At the r2SCAN meta-GGA level, TaAu in P4/nmm shows an average volume per atom of 17.6 Å3/atom.